Calculated properties

crystal; space group; system; theory; remark; result
L12 Al3Sc; -; P_Al defect; RPBE; not checked against measurements; "relaxation volume -2.2 Å³; slope of the formation energy with tensile biaxial strain in the (001) plane (minimum over orientations) -5 meV/%; slope of the formation energy with tensile biaxial strain in the (001) plane (maximum over orientations) 64 meV/%; slope of the formation energy with tensile strain under uniaxial stress along [100] (minimum over orientations) -30 meV/%; slope of the formation energy with tensile strain under uniaxial stress along [100] (maximum over orientations) 26 meV/%"
HfZrO4; Pc; Cr on Hf's site, an ordered alloy, in its lowest form at each charge; DD-r2SCAN; not checked against measurements; relaxation volume (charge 0) -2.9 Å³
fluorite-type NiSi2; -; Al_Ni defect; DFT (PBEsol); not checked against measurements; "relaxation volume 12.6 Å³; slope of the formation energy with tensile biaxial strain in the (001) plane -72 meV/%; slope of the formation energy with tensile strain under uniaxial stress along [100] -21 meV/%"
InGaZnO4; P2/m; Hg_Ga defect, with its cations ordered, in its lowest form at each charge; DFT (r2SCAN); not checked against measurements; "relaxation volume (charge -1, Fermi level at the valence band top) 12.2 Å³; relaxation volume (charge -1, Fermi level at the conduction band bottom) 9.1 Å³; slope of the formation energy with tensile biaxial strain in the (001) plane (charge -1, Fermi level at the valence band top) -153 meV/%; slope of the formation energy with tensile strain under uniaxial stress along [100] (charge -1, Fermi level at the valence band top) -21 meV/%"
wurtzite GaN; -; v_N-Ge_Ga, in its lowest form at each charge; hybrid DFT (HSE06); not checked against measurements; "relaxation volume (charge 0) -0.8 Å³; slope of the formation energy with tensile biaxial strain in the (001) plane (charge 0) 244 meV/%; slope of the formation energy with tensile strain under uniaxial stress along [100] (charge 0) 83 meV/%"
OsAl; Pm-3m; Cl_i diffusion, at the highest saddle for diffusion in three dimensions, Cl next to 3 Al and 2 Os; DFT (r2SCAN); rough, from a coarse k-mesh; relaxation volume 24.2 Å³
hcp Ru; P63/mmc; Al_Ru defect; RPBE; the same calculation in PBEsol missed its lab check; "relaxation volume 0.7 Å³; slope of the formation energy with tensile biaxial strain in the (001) plane 10 meV/%; slope of the formation energy with tensile strain under uniaxial stress along [100] 4 meV/%"
Al5Mo; R-3c; v_Mo defect; DFT (r2SCAN); -; relaxation volume (192-site supercell) 1.4 Å³
IrAl; Pm-3m; Si_Al defect; DFT (r2SCAN); -; "relaxation volume (216-site supercell) -0.6 Å³; distance from the defect atom to the nearest Ir atom 2.55 Å; Bader charge of the Si defect atom 1.26 e"
hexagonal La2O3; -; Sn_La defect, in its lowest form at each charge; DFT (r2SCAN); not checked against measurements; "relaxation volume (charge +1, Fermi level at the valence band top) -1.8 Å³; relaxation volume (charge +1, Fermi level at the conduction band bottom) -1.5 Å³; slope of the formation energy with tensile biaxial strain in the (001) plane (charge +1, Fermi level at the valence band top) 171 meV/%; slope of the formation energy with tensile strain under uniaxial stress along [100] (charge +1, Fermi level at the valence band top, minimum over orientations) 33 meV/%; slope of the formation energy with tensile strain under uniaxial stress along [100] (charge +1, Fermi level at the valence band top, maximum over orientations) 33 meV/%"
Ni2Si; Pnma; one C atom captured by the Si monovacancy, C next to 6 Ni; DFT (r2SCAN); rough, from a coarse k-mesh; relaxation volume -3.1 Å³
wurtzite AlN; -; Ti_Al-Li_Al, in its lowest form at each charge; DFT (r2SCAN); not checked against measurements; "relaxation volume (charge -1, Fermi level at the valence band top) 5.2 Å³; relaxation volume (charge -1, Fermi level at the conduction band bottom) -1.6 Å³; slope of the formation energy with tensile biaxial strain in the (001) plane (charge -1, Fermi level at the valence band top) -279 meV/%; slope of the formation energy with tensile strain under uniaxial stress along [100] (charge -1, Fermi level at the valence band top, minimum over orientations) -111 meV/%; slope of the formation energy with tensile strain under uniaxial stress along [100] (charge -1, Fermi level at the valence band top, maximum over orientations) -94 meV/%"
anatase TiO2; I41/amd; Mg_Ti-F_O, in its lowest form at each charge; hybrid DFT (HSE06); not checked against measurements; "relaxation volume (charge -1, Fermi level at the valence band top) 4.1 Å³; relaxation volume (charge -1, Fermi level at the conduction band bottom) 4.4 Å³; slope of the formation energy with tensile biaxial strain in the (001) plane (charge -1, Fermi level at the valence band top) -139 meV/%; slope of the formation energy with tensile strain under uniaxial stress along [100] (charge -1, Fermi level at the valence band top, minimum over orientations) -76 meV/%; slope of the formation energy with tensile strain under uniaxial stress along [100] (charge -1, Fermi level at the valence band top, maximum over orientations) -34 meV/%"
wurtzite ZnO; P63mc; vacancy of O, in its lowest form at each charge; DFT (r2SCAN); not checked against measurements; "relaxation volume (charge 0) -9.9 Å³; slope of the formation energy with tensile biaxial strain in the (001) plane (charge 0) 96 meV/%; slope of the formation energy with tensile strain under uniaxial stress along [100] (charge 0) 25 meV/%"
RhAl; Pm-3m; F_i defect; DFT (r2SCAN); -; "relaxation volume (216-site supercell) 15.0 Å³; distance from the defect atom to the nearest Al atom 1.77 Å; Bader charge of the F defect atom -1.02 e"
BN; F-43m; Be on B's site, in its lowest form at each charge; hybrid DFT (HSE06); not checked against measurements; "relaxation volume (charge -1, Fermi level at the valence band top) 2.7 Å³; relaxation volume (charge -1, Fermi level at the conduction band bottom) 2.2 Å³; slope of the formation energy with tensile biaxial strain in the (001) plane (charge -1, Fermi level at the valence band top) -106 meV/%; slope of the formation energy with tensile strain under uniaxial stress along [110] (charge -1, Fermi level at the valence band top) -53 meV/%"
alpha-Al2O3; R-3c; Rh on Al's site, in its lowest form at each charge; DD-r2SCAN; not checked against measurements; "relaxation volume (charge +1, Fermi level at the valence band top) 5.2 Å³; relaxation volume (charge +1, Fermi level at the conduction band bottom) 13.2 Å³"
zinc-blende GaAs; F-43m; interstitial H, in its lowest form at each charge; DFT (r2SCAN); -; "relaxation volume (charge +1, Fermi level at the valence band top) 13.1 Å³; relaxation volume (charge +1, Fermi level at the conduction band bottom) 30.8 Å³; slope of the formation energy with tensile biaxial strain in the (001) plane (charge +1, Fermi level at the valence band top) -68 meV/%; slope of the formation energy with tensile strain under uniaxial stress along [110] (charge +1, Fermi level at the valence band top, minimum over orientations) -46 meV/%; slope of the formation energy with tensile strain under uniaxial stress along [110] (charge +1, Fermi level at the valence band top, maximum over orientations) -20 meV/%"
α-Ti; P63/mmc; Ag on Ti's site; DFT (PBEsol); this method missed its lab check; "relaxation volume -0.6 Å³; slope of the formation energy with tensile biaxial strain in the (001) plane 25 meV/%; slope of the formation energy with tensile strain under uniaxial stress along [100] 7 meV/%"
zincblende Si0.5Ge0.5; -; Ru_Si defect, an ordered alloy, in its lowest form at each charge; DD-r2SCAN; "the same atoms are lower as another defect; not checked against measurements"; "relaxation volume (charge -1, Fermi level at the valence band top) 0.0 Å³; relaxation volume (charge -1, Fermi level at the conduction band bottom) 2.6 Å³; slope of the formation energy with tensile biaxial strain in the (001) plane (charge -1, Fermi level at the valence band top, minimum over orientations) -38 meV/%; slope of the formation energy with tensile biaxial strain in the (001) plane (charge -1, Fermi level at the valence band top, maximum over orientations) 19 meV/%; slope of the formation energy with tensile strain under uniaxial stress along [110] (charge -1, Fermi level at the valence band top, minimum over orientations) -59 meV/%; slope of the formation energy with tensile strain under uniaxial stress along [110] (charge -1, Fermi level at the valence band top, maximum over orientations) 22 meV/%"
Rh; Fm-3m; O–vacancy complex, O next to 3 Rh; DFT (r2SCAN); rough, from a coarse k-mesh; relaxation volume 0.4 Å³
zincblende GaP; -; Co_Ga defect, in its lowest form at each charge; DD-r2SCAN; not checked against measurements; "relaxation volume (charge 0) -4.1 Å³; slope of the formation energy with tensile biaxial strain in the (001) plane (charge 0) 27 meV/%; slope of the formation energy with tensile strain under uniaxial stress along [110] (charge 0, minimum over orientations) -9 meV/%; slope of the formation energy with tensile strain under uniaxial stress along [110] (charge 0, maximum over orientations) 35 meV/%"
diamond (C); -; H_i-v_C, in its lowest form at each charge; DFT (r2SCAN); -; "relaxation volume (charge +1, Fermi level at the valence band top) 2.4 Å³; relaxation volume (charge +1, Fermi level at the conduction band bottom) 3.2 Å³; slope of the formation energy with tensile biaxial strain in the (001) plane (charge +1, Fermi level at the valence band top, minimum over orientations) -121 meV/%; slope of the formation energy with tensile biaxial strain in the (001) plane (charge +1, Fermi level at the valence band top, maximum over orientations) -119 meV/%; slope of the formation energy with tensile strain under uniaxial stress along [110] (charge +1, Fermi level at the valence band top, minimum over orientations) -104 meV/%; slope of the formation energy with tensile strain under uniaxial stress along [110] (charge +1, Fermi level at the valence band top, maximum over orientations) -16 meV/%"
cubic In2O3; -; Ca_In defect, in its lowest form at each charge; DFT (r2SCAN); not checked against measurements; "relaxation volume (charge -1, Fermi level at the valence band top) 5.2 Å³; relaxation volume (charge -1, Fermi level at the conduction band bottom) -0.2 Å³; slope of the formation energy with tensile biaxial strain in the (001) plane (charge -1, Fermi level at the valence band top) -55 meV/%; slope of the formation energy with tensile strain under uniaxial stress along [110] (charge -1, Fermi level at the valence band top, minimum over orientations) -23 meV/%; slope of the formation energy with tensile strain under uniaxial stress along [110] (charge -1, Fermi level at the valence band top, maximum over orientations) -14 meV/%"